Q: What does r2SCAN ΔSCF give for an O atom (neighbours Zn at 1.92 Å (which has 5 O), Zn at 1.94 Å (4 O), In at 2.15 Å (4 O); 3.05 Å from the defect) at an O vacancy holding one H (charge +1; as H on metal; the missing O was bonded to 3 In; nearest metals In at 1.7 Å, In at 2.0 Å, In at 3.3 Å, Zn at 3.5 Å and In at 3.6 Å) in In-Zn-O in the amorphous phase (In:Zn at. ratio 2:1) (remark: not checked against measurements; a learned potential made the glass; includes a lasting rearrangement of the glass; without the cell's charged background, about 0.2 eV higher per unit of positive charge)?
A: The ΔBE(O 1s) relative to the O mean in the defect-free film is -0.55 eV.

Task: estimate the r²SCAN result for an O atom (bonded to 3 Zn; to 4 Zn without the defect; 2.07 Å from the defect) at an O vacancy (charge +2; the missing O was bonded to 4 Zn; nearest metals Zn at 1.8 Å, Zn at 1.9 Å, Zn at 2.0 Å, Zn at 2.1 Å and Zn at 3.0 Å) in amorphous In-Zn oxide (In:Zn = 1:3) (remark: not checked against measurements; a learned potential made the glass; without the cell's charged background, about 0.2 eV higher per unit of positive charge; with the core hole its sign may differ).
Answer: O 1s binding energy shift in the initial-state approximation, relative to the O mean in the pristine film 0.16 eV and ΔE_B(O 1s, initial state) with respect to the same site in the defect-free cell 0.28 eV

Task: estimate the rev-vdW-DF2 result for the band of the Al-O stretch of O bonded to two Al and Hf (mixed with the Al-O stretch of O bonded to three Al and Hf; one mode per cell) at the reacting site before the step HfCl3* → HfCl2* + Cl* (earlier: HfCl4 dissociates at its bond to Cl) on bare α-Al2O3(0001) (1.4 nm² cell) (remark: other bonds also changed, which the equation doesn't show).
Answer: average length of the stretching bonds 1.792 Å

Task: estimate the LAK with a full core hole on r2SCAN geometries result for an O atom (of a hydroxyl; neighbours Ga at 1.87 Å (which has 4 O), In at 2.20 Å (5 O); H at 0.975 Å; 0.97 Å from the defect) at interstitial H (charge +1; as a hydroxyl; nearest metals Ga at 2.4 Å, In at 2.6 Å, Ga at 2.7 Å, Zn at 2.9 Å and Ga at 3.2 Å) in a-In–Ga–Zn–O with cation ratio In:Ga:Zn = 1:3:2 (spectrum broadened by 1 eV, photon energies calibrated using the experimental ZnO peak) (remark: such values missed their lab check; a learned potential made the glass).
Answer: O K-edge onset energy (σ = 0.25 Mb) 533.83 eV, centroid energy of the O K-edge absorption spectrum between 528 and 548 eV 539.44 eV, position of the 1st of 3 absorption peaks at the O K edge 536.7 eV, absorption peak position E_peak at the O K edge (peak 2 of 3) 539.8 eV and energy of the 3rd of 3 absorption maxima at the oxygen K edge 546.4 eV

Q: What does optB88-vdW//rev-vdW-DF2 give for SiI₃N(C(CH₃)(NCH₃))(CH₃) adsorbed on the mixed Co/Si-terminated CoSi₂(110) surface (remark: the same calculation in rev-vdW-DF2 missed its lab check on binding energies; a lower, chelated state may have been missed; some starts fell apart, so it may be short-lived)?
A: The Gibbs adsorption energy within the harmonic approximation at 200 °C and 10 Pa is 0.57 eV, the Gibbs adsorption energy within the harmonic approximation at 300 °C and 10 Pa is 0.92 eV and the Gibbs adsorption energy within the harmonic approximation at 400 °C and 10 Pa is 1.27 eV.

Task: estimate the rev-vdW-DF2 result for the band of the O-H stretch of OH bonded to B (one mode per cell) at the reacting site after the step B-O-H* + Hf(NMe2)4 → B-O-Hf(NMe2)3* + HNMe2 (earlier: BCl3 binds at O-H and loses Cl as HCl, then H2O replaces the grafted group's Cl with OH, releasing HCl (twice)) on α-cristobalite SiO2(101) with 4.9 single silanols per nm² (1.6 nm² cell) (remark: not checked against measurements; the product may have lower forms).
Answer: infrared band strength per cell for out-of-plane polarisation 14 km/mol

Q: What does RPBE//rev-vdW-DF2 give for the reaction BH₃* + Cl* → BH₂* + HCl* on the W(110) surface (remark: not checked against measurements)?
A: The ΔE_r (each adsorbed species calculated separately) is 1.92 eV.

Q: What does r2SCAN-D4/SMD//B3LYP-D4 give for Si–O bond rupture in SiF₃-OH on reaction with H₃PO₄ in aqueous medium (3 additional explicit water molecules, 1 M etchant, associative mechanism) (remark: this method missed its lab check)?
A: The Gibbs free energy of the first intermediate (adduct) relative to the separated reactants at 25 °C is 5.6 kJ mol⁻¹, the ΔG(separated reactants → TS2) at 25 °C (H transfer) is 15.4 kJ mol⁻¹, the Gibbs energy ΔG of the 2nd intermediate (addition complex) relative to the infinitely separated reactants at 25 °C is 16.3 kJ mol⁻¹ and the Gibbs free energy change from the separated reactants to the product complex at 25 °C is 36.6 kJ mol⁻¹.

Task: estimate the TASK on r2SCAN geometries result for ZnO (P63mc) with Mn on 1.39% of the Zn sites (5.9×10²⁰ cm⁻³) (periodic array of neutral dopants, at the undoped r2SCAN lattice, no spin-orbit coupling) (remark: not checked against measurements).
Answer: CBM weight on Mn 0.5 % and CBM spin splitting (minority − majority) 0.034 eV

Q: What does r2SCAN ΔSCF on r2SCAN+rVV10 geometries give for a surface Ta atom (bonded to 5 N, and to O of the adsorbate; 0.4 Å below the adsorbate-free surface's top heavy atom; one of 2 alike) beside intact adsorbed O3 on bare cubic TaN(100), distorted (coverage 0.65 per nm²) (remark: its lab check passed, but had no case like this; the thin slab distorts; the surface is metastable, as it has a lower form; the slab is probably too thin, so it may be 0.4 eV off; its calibration, in a metal, may not carry over; at best metastable, as a reacted form is lower)?
A: The Ta 4f7/2 core-level binding energy relative to E_F (calibrated against one experimental peak) is 24.00 eV.

Task: estimate the HSE06-D3//r2SCAN+rVV10 result for Br₂ adsorbed at the bare (1̄11) face of monoclinic HfO₂ (molecularly adsorbed at 0.76 per nm²) (remark: not checked against measurements; at best metastable, as a reacted form is lower in r2SCAN+rVV10).
Answer: energy of adsorption, negative when adsorption is favorable -0.87 eV

Q: What does LAK on r2SCAN geometries give for an O atom (bonded to 4 In; 3.20 Å from the defect) at interstitial H (charge -1; as a hydroxyl; nearest metals In at 2.6 Å, In at 2.7 Å, In at 2.8 Å, In at 2.8 Å and In at 2.9 Å) in amorphous In₂O₃ (a-In₂O₃) (remark: such values missed their lab check; a learned potential made the glass; metals trap two of the electrons, and in HSE06 such forms are almost never as stable as charge +1; includes a lasting rearrangement of the glass)?
A: The ¹⁷O quadrupole coupling constant (C_Q) is 0.92 MHz.

Task: estimate the r2SCAN on r2SCAN+rVV10 geometries result for W-site-doped 2H-WSe₂ (P63/mmc) with an atomic ratio Re/(W + Re) of 2% (3.2×10²⁰ cm⁻³) (3D bulk layered phase, charge-neutral ordered dopants, undoped r2SCAN+rVV10 cell, mm2 dopant site, no spin-orbit) (remark: not checked against measurements; another form is close in energy, and other methods may prefer it).
Answer: calculated mean energy of the majority-spin in-gap impurity band above the valence band maximum 0.84 eV, calculated lowest energy of the dopant-induced majority-spin band in the gap, referenced to the top of the valence band 0.78 eV, calculated energy above E_v of the top of the majority-spin impurity band in the band gap 0.87 eV, occupied fraction of the impurity-derived majority-spin gap states 100 %, fraction of the majority-spin in-gap impurity band localized on Re 31 % and combined contribution of the sites adjacent to the Re dopant to the spin-majority defect band in the gap 13 %

Task: estimate the PBE0-D3(BJ)//ωB97X-D3(BJ) result for the gas-phase ligand exchange TaH3Cp2 + SiH3N(CH3)2 → TaH2(N(CH3)2)Cp2 + SiH4 (remark: not checked against measurements).
Answer: ΔH‡ (298 K, singlet path, vs. separated reactants) 129.4 kJ mol⁻¹

Q: What does HSE06 on r2SCAN geometries give for an O atom (bonded to 1 Ga and 2 Zn at 1.83 to 1.98 Å) in a-In–Ga–Zn–O with cation ratio In:Ga:Zn = 2:3:1 (no defects, quench #8) (remark: such values missed their lab check; a learned potential made the glass)?
A: The ¹⁷O quadrupole coupling constant (C_Q) is 3.78 MHz.

Task: estimate the r²SCAN result for diffusion of interstitial palladium in Mo₂N (dimolybdenum nitride) in I4₁/amd, No. 141 (remark: not checked against measurements; the host's order may not be its lowest; the perfect host can distort, which makes this less sure; the ideal crystal is unstable in this method; a lower, disordered structure isn't counted).
Answer: barrier to migration parallel to the (001) plane 2.02 eV, E_m (3D) 2.21 eV and highest saddle-point energy along the Pd diffusion path relative to bulk Pd 6.15 eV

Task: estimate the HSE06-D3(BJ)//r2SCAN+rVV10 result for the reaction TiH* + F* + H2(g) → TiH2* + HF(g) at a top Ti atom (originally bonded to 4 O and 2 F) on fluorinated anatase TiO2(101), with 10.3 F per nm² (1.16 nm² cell) (remark: not checked against measurements; a state may be metastable).
Answer: energy of reaction for ligand uptake 1.42 eV

Task: estimate the r²SCAN result for an O atom (bonded to 1 In and 3 Ga; 2.41 Å from the defect) at interstitial H (charge -1; as a hydroxyl; nearest metals Ga at 2.5 Å, In at 2.7 Å, Ga at 2.7 Å, Ga at 2.9 Å and Ga at 2.9 Å) in In-Ga-O in the amorphous phase (In:Ga at. ratio 1:5) (remark: not checked against measurements; a learned potential made the glass; metals trap two of the electrons, and in HSE06 such forms are almost never as stable as charge +1; without the cell's charged background, about 0.2 eV higher per unit of positive charge; with the core hole its sign may differ).
Answer: O 1s binding energy shift in the initial-state approximation, relative to the O mean in the pristine film 0.30 eV and ΔE_B(O 1s, initial state) with respect to the same site in the defect-free cell -0.12 eV

Q: What does r2SCAN+rVV10 give for tetragonal (P42/nmc) HfO2 with S on 1.56% of the anion sites (stress-free, Hf32O63S cell) (remark: the tetragonal cell is distorted, and is tetragonal only on average)?
A: The ECN of Hf is 6.3, the mean bond length around Hf is 2.124 Å, the ECN of O is 3.2, the mean bond length around O is 2.124 Å, the ECN of S is 3.9 and the mean bond length around S is 2.499 Å.

Q: What does B3LYP-D4/C-PCM give for the Si–H bond-breaking reaction of SiH(SiH₃)₂–H, a cluster model for Si, with F⁻(aq) (without additional explicit water molecules, etchant 1 mol L⁻¹, associative route) (remark: this method missed its lab check; rough, as its top isn't a saddle; with so few waters the barrier may be far off)?
A: The Gibbs energy change at 25 °C on going from the structure at the foot of the ωB97M-V barrier to the one at its top is 94.6 kJ mol⁻¹.

Q: What does HSE06 on r2SCAN geometries give for a Ga atom (bonded to 5 O; to 4 O without the defect; 3.21 Å from the defect) at an O vacancy (charge +2; the missing O was bonded to 2 In and 1 Ga; nearest metals In at 2.3 Å, Ga at 2.3 Å, In at 2.4 Å, Ga at 3.2 Å and In at 3.4 Å) in amorphous In-Ga oxide (In:Ga = 3:1) (remark: such values missed their lab check; a learned potential made the glass; includes a lasting rearrangement of the glass)?
A: The ⁷¹Ga quadrupole coupling C_Q (eQV_zz/h) is -9.4 MHz.

Q: What does HSE06//r2SCAN+rVV10 give for the reaction 1/2 F2(g) → F(surface) on silicon (111) surface, fully fluorine-terminated with one F per top Si atom, after adsorbing 6.9 F per nm² (1.15 nm² surface cell) (remark: r2SCAN+rVV10 missed its lab check on metals; a rebuilt layer, which a real surface needn't reach)?
A: The mean energy of reaction for building up this coverage from zero is -3.77 eV and the interval-averaged reaction energy (coverage from 5.2/nm² to the current coverage) is -3.86 eV.

Q: What does HISS give for near-interface V_Ge in a SiO₂/Si₀.₅Ge₀.₅(001) stack (Si₀.₅Ge₀.₅ strained to the Si lattice) (4.9 Å from interface 2 into the Si₀.₅Ge₀.₅, site bonded to 2 Ge plus 2 Si, E_F at Si₀.₅Ge₀.₅ valence-band top, chemical potential from Ge) (remark: one site in one model; a nearby site is lower; a lower state of another sort isn't counted; the defect moves or rebonds away from this site; not checked against measurements)?
A: The ΔE_f, charge state -2 is 4.89 eV.

Q: What does RPBE//r2SCAN+rVV10 give for the reaction H2Se(g) → SeH* + H* (dissociative adsorption; SeH goes to the Ge adatom and H to the Ge rest atom) at an adatom and the nearest rest atom (bare Ge and bare Ge) on 2×2 adatom structure of clean Ge(111) (1.66 nm² surface cell) (remark: r2SCAN+rVV10 missed its lab check on barriers)?
A: The activation energy from the adsorbed state is 0.04 eV, the transition state energy with respect to the isolated reactants is 0.13 eV, the barrier for the reverse reaction is 0.98 eV and the E_a,overall (largest energy increase from any state to a later one) is 0.13 eV.

Q: What does r²SCAN give for a Ga atom (bonded to 4 O; 3.13 Å from the defect) at an O vacancy holding one H (charge -1; as H on metal; the missing O was bonded to 1 In, 1 Ga and 1 Zn; nearest metals In at 1.7 Å, Ga at 1.8 Å, Ga at 2.7 Å, Ga at 3.1 Å and In at 3.7 Å) in amorphous In-Ga-Zn oxide (In:Ga:Zn = 3:2:1) (remark: not checked against measurements; a learned potential made the glass; metals trap two of the electrons, and in HSE06 such forms are almost never as stable as charge +1; includes a lasting rearrangement of the glass; without the cell's charged background, about 0.2 eV higher per unit of positive charge; with the core hole its sign may differ)?
A: The Ga 1s binding energy shift in the initial-state approximation, relative to the Ga mean in the pristine film is -0.43 eV and the ΔE_B(Ga 1s, initial state) with respect to the same site in the defect-free cell is -0.30 eV.

Task: estimate the HSE06 on r2SCAN geometries result for cubic BN (F-43m) containing 2.7×10²¹ cm⁻³ substitutional O on N sites (3.12% site fraction) (periodic charge-neutral doping, pristine r2SCAN lattice constants, SOC not included) (remark: not checked against measurements).
Answer: M_rms·V_cell for dopant scattering of electrons (q = 1.74 Å⁻¹, states 0.00 eV from E_c) 110 eV Å³

Task: estimate the ωB97M-V/SMD//B3LYP-D4 result for Si-N bond breaking by H2O (NH₃-assisted, aqueous, Si3N4 cluster model Si(NH₂)(OH)₂-N(SiH₃)₂) (3 additional explicit water molecules, 1 M etchant, associative mechanism) (remark: this method missed its lab check; in ωB97M-V/SMD it lies below a neighboring minimum, so is no barrier from that side).
Answer: relative Gibbs energy of the third transition state (hydrogen transfer, 25 °C, separated reactants = 0) 59.7 kJ mol⁻¹ and Gibbs energy ΔG of the fourth TS (silicon–nitrogen bond cleavage and hydrogen transfer) relative to the separate reactants at 25 °C 60.1 kJ mol⁻¹

Task: estimate the r2SCAN+rVV10 on rescaled r2SCAN geometries result for diffusion of interstitial oxygen in W₂C (ditungsten carbide) in P3̄1m, No. 162 (remark: not checked against measurements).
Answer: migration energy for three-dimensional diffusion excluding zero-point energy 2.04 eV and 3D diffusion barrier with r2SCAN zero-point correction 2.02 eV

Q: What does r²SCAN give for a Zn atom (bonded to 4 O; 3.94 Å from the defect) at an O vacancy with one H 3.1 Å away (charge -1; as H on metal; the missing O was bonded to 1 In, 2 Ga and 1 Zn; the metals nearest to the vacant site are Zn at 1.6 Å, In at 2.0 Å, Ga at 2.3 Å, In at 3.2 Å and Ga at 3.4 Å) in a-InGaZnO₄ at a low density of 5.24 g/cm³ (remark: not checked against measurements; a learned potential made the glass; it may ionize in a larger cell; metals trap two of the electrons, and in HSE06 such forms are almost never as stable as charge +1; without the cell's charged background, about 0.2 eV higher per unit of positive charge; with the core hole its sign may differ)?
A: The Zn 1s binding energy shift in the initial-state approximation, relative to the Zn mean in the pristine film is 0.02 eV and the ΔE_B(Zn 1s, initial state) with respect to the same site in the defect-free cell is 0.19 eV.

Q: What does r²SCAN give for a Ga atom (bonded to 5 O; 2.32 Å from the defect) at interstitial H (charge -1; as a hydroxyl; nearest metals Ga at 2.3 Å, Zn at 2.4 Å, In at 2.7 Å, Zn at 2.8 Å and In at 2.9 Å) in a-In–Ga–Zn–O with cation ratio In:Ga:Zn = 5:1:3 (remark: such values missed their lab check; a learned potential made the glass; it may ionize in a larger cell; metals trap two of the electrons, and in HSE06 such forms are almost never as stable as charge +1; includes a lasting rearrangement of the glass)?
A: The ⁷¹Ga quadrupole coupling C_Q (eQV_zz/h) is -18.4 MHz and the asymmetry parameter of the nuclear quadrupole interaction is 0.35.

Task: estimate the rev-vdW-DF2 result for the band of the rock of CH3 bonded to Si (the higher in wavenumber of 2 such; 2 modes per cell) at the reacting site after the step SiMe3(NMe2) → SiMe3* + NMe2* on clean hexagonal La₂O₃(0001) (cell area 1.2 nm²) (remark: such values missed their lab check in r2SCAN+rVV10; the product may have lower forms).
Answer: intensity-weighted mean harmonic frequency 834 cm⁻¹

Task: estimate the PBE0-D3(BJ)/SMD//B3LYP-D4 result for the aqueous cleavage of the Ge-O bond of Ge(OGeH3)2(OH)-OGeH3 (a cluster model of GeO2) by acid hydrolysis with H3O⁺ (3 further explicit waters, etchant at 1 mol/L, associative path) (remark: this method missed its lab check; in ωB97M-V/SMD it lies below a neighboring minimum, so is no barrier from that side; probably too high, as the hydronium must stay beside the bond).
Answer: ΔG(separated reactants → TS2) at 25 °C (H transfer) 46.0 kJ mol⁻¹